Calculated properties

a-HfO$_2$ surface at a coverage of 6.7 OH/nm², band of the O-H stretch of OH bonded to two Hf (the 3rd highest in wavenumber of 3 such; one mode per cell), A$_{cell}$ = 1.2 nm² by rev-vdW-DF2 (remark: one small patch, and a learned potential made the glass) -> mean bond distance of the stretching bonds 0.976 Å
Si–O bond cleavage in Si(OSiH$_3$)$_3$-OH (a cluster model of SiO$_2$) by aqueous NH$_2$OH attacking through its O atom, 3 additional explicit water molecules, 1 M etchant, associative mechanism by PBE0-D3(BJ)/SMD//B3LYP-D4 (remark: this method missed its lab check) -> largest free energy barrier at 25 °C measured from the reactants or any preceding minimum 82.5 kJ mol⁻¹, log10 of the pseudo-first-order Eyring rate constant per bond in s⁻¹ at 25 °C and 1 mol/L etchant -1.7
gaseous AsH2(OMe), name: methoxyarsine by ωB97M-V//ωB97X-D3(BJ) (remark: not checked against measurements) -> vertical IP 10.26 eV, AIE 9.17 eV
F on O's site in amorphous In-Ga-Zn oxide (In:Ga:Zn = 2:2:1), charge +1, as a fluoride ion, with F bonded to In at 2.13 Å, In at 2.21 Å, In at 2.42 Å by r²SCAN (remark: a learned potential made the glass) -> highest harmonic frequency from a partial Hessian of the defect atoms only 378 cm⁻¹, AIM charge q(F) of that atom -0.78 e
amorphous In-Ga-Zn-O (In:Ga:Zn = 1:1:2), O atom (bonded to 2 Ga and 1 Zn; 2.28 Å from the defect) at interstitial H (charge -1; as a hydroxyl; nearest metals Zn at 2.5 Å, In at 2.6 Å, Zn at 2.6 Å, Zn at 2.9 Å and Zn at 3.0 Å) by r²SCAN (remark: such values missed their lab check; a learned potential made the glass; it may ionize in a larger cell; metals trap two of the electrons, and in HSE06 such forms are almost never as stable as charge +1; includes a lasting rearrangement of the glass) -> ¹⁷O NMR quadrupolar coupling parameter C_Q 4.70 MHz, η$_Q$ 0.45
HfZrO4 [Cmmm], Mg on Zr's site by r²SCAN -> unpaired-spin count for q = +1 1, unpaired-spin count for q = 0 0.0, unpaired-spin count for q = -1 1, unpaired-spin count for q = -2 0.0
amorphous indium zinc oxide with an atomic In:Zn ratio of 1:3, O atom (of those within 4 Å) whose 1s level changes most at an O vacancy (charge 0) by LAK ΔSCF on r2SCAN geometries (remark: not checked against measurements; a learned potential made the glass; most sites may ionize in a larger cell; some sites aren't minima in HSE06; some sites include a lasting rearrangement of the glass) -> average O 1s binding energy shift of the 3 O atoms coordinated by 4 Zn, with respect to the O average in the defect-free film -0.01 eV
Si(100)-(2×1), with one H on each dimer atom, etch step (*Si)2SiCl2 + Cl(g) → (*Si)SiCl3 + *Si• (Cl• breaking the Si-Si back bond; once the site has reacted with 1 HCl), 1.18 nm² cell by rev-vdW-DF2//r2SCAN+rVV10 (remark: not checked against measurements; the radical is already chemically bound; without the halogen atom's spin-orbit coupling) -> adsorption energy of the reactant in the initial state, negative when bound -1.57 eV
5-layer stack of BN in Ab Bc Ca Ab Ba stacking, stacking order: bottom → top, anions: uppercase by optB86b-vdW (remark: not checked against measurements) -> separation of the closest atomic planes of layers 1 and 2 (numbered bottom to top) 3.258 Å, separation of the closest atomic planes of layers 2 and 3 (numbered bottom to top) 3.250 Å, separation of the closest atomic planes of layers 3 and 4 (numbered bottom to top) 3.251 Å, separation of the closest atomic planes of layers 4 and 5 (numbered bottom to top) 3.275 Å
decomposition of surface-bound BH$_3$ to surface-bound BH$_2$ and H on Mo(110) with 10.7 coadsorbed F atoms per nm², lateral cell area: 1.12 nm² by r2SCAN+rVV10//rev-vdW-DF2 (remark: not checked against measurements; the layer rearranges into a higher form than its reference, and a lower one may exist; the layer has a lower arrangement that the search missed) -> energy of reaction with all species adsorbed separately -0.36 eV
gas-phase dissociative ionization e⁻ + Hf(MeCp)Me → Hf(MeCp) + CH3⁺ + 2 e⁻ by PBE0-D3(BJ)//ωB97X-D3(BJ) (remark: not checked against measurements) -> 0 K thermochemical limit for the reaction 13.05 eV
isolated neutral Li–O atom pair, lowest electronic state found, relative to the separated-atom limit by scalar-relativistic CCSD(T) (remark: not checked against measurements) -> energy relative to the separated atoms at R = 0.05 Å 5099.6 eV, energy relative to the separated atoms at R = 0.07 Å 3284.8 eV, energy relative to the separated atoms at R = 0.1 Å 1997.0 eV, energy relative to the separated atoms at R = 0.125 Å 1428.1 eV, energy relative to the separated atoms at R = 0.15 Å 1063.5 eV, energy relative to the separated atoms at R = 0.2 Å 631.9 eV
monoclinic (P21/c) Hf0.5Zr0.5O2 with uncompensated vacancies on 1.56% of the O sites, clamped to the polar phase's (001) plane at 0% biaxial strain, in its own lowest orientation, one quasi-random Hf16Zr16O63 cell by GGA-PBEsol (remark: not checked against measurements) -> shortest lattice parameter of the pseudocubic cell 5.034 Å, intermediate pseudocubic lattice constant 5.241 Å, longest cell edge in the pseudocubic setting 5.260 Å
surface reaction acac(ads) → CH$_3$C(O)CHC(CH$_2$)O(ads) + H(ads) on Cu(111), acac: acetylacetonate by optB88-vdW//rev-vdW-DF2 (remark: not checked against measurements) -> energy of reaction with all species adsorbed separately 0.57 eV
the reaction AlH2(CH2CHCH2)* → AlH(CH2CHCH2)* + H* on Al/Rh-terminated RhAl(110) by harmonic transition-state theory on optB88-vdW//rev-vdW-DF2 (remark: the same calculation in rev-vdW-DF2 missed its lab check on barriers) -> decadic logarithm of the forward rate coefficient in s⁻¹ at 200 °C 12.9, decadic logarithm of the forward rate coefficient in s⁻¹ at 300 °C 12.9, decadic logarithm of the forward rate coefficient in s⁻¹ at 400 °C 12.9, log10(k$_{rev}$/s⁻¹) at 300 °C, per site at unit coverages 11.9, log10 of the probability of reaction per surface impingement from the gas at 300 °C 0.0
the gas-phase dissociation SrF2 → SrF + F by ωB97M-V//ωB97X-D3(BJ) (remark: not checked against measurements) -> BDE at 0 K 5.94 eV